Calculated properties

corundum (Al<sub>2</sub>O<sub>3</sub>), aluminum-site zirconium next to oxygen-site nitrogen, defect charge 0, C1 point symmetry by RPBE at r2SCAN's lattice -> average distance between the defect N atom and 2 neighboring Al atoms 1.861 Å